DFT results

At the MEAM (force field) level, the (11-20) surface plane of Pt3Cu4 (R3m) (6.7 Å thick) shows a γ_surf of 1.8 J/m^2.
At the LDA level, the (010) surface of LaCo2Zn5 (Immm) (10.8 Å film) (remark: doubtful: it includes the strain energy of another functional's geometry) shows a γ_surf of 1.5 J/m^2.
At the PBEsol level, the (100) surface of Zr2PdSe6 (C2/m) (9.9 Å film) shows a γ_surf of 0.6 J/m^2.
At the PBEsol level, the (11-20) surface plane of Co2NiAl4 (R3m) (5.4 Å thick) shows a γ_surf of 1.9 J/m^2.
At the WC level, the (110) surface plane of TaW2Mo (P4mm) (9.0 Å thick) (remark: doubtful: it includes the strain energy of another functional's geometry) shows a γ_surf of 3.3 J/m^2.
At the r²SCAN level, the (11-20) surface plane of Y3N2 (R-3m) (3.5 Å thick) shows a γ_surf of 1.0 J/m^2.
At the MACE-MPA-0 (machine-learned potential) level, the (101) surface plane of CaZn4Al2 (I4/mmm) (8.2 Å thick) shows a γ_surf of 0.7 J/m^2.
According to r2SCAN+SOC, the (101) surface plane of Ti5ZnSb2 (I4/mcm) (6.9 Å thick) (remark: doubtful: it includes the strain energy of another functional's geometry) has a γ_surf of 1.7 J/m^2.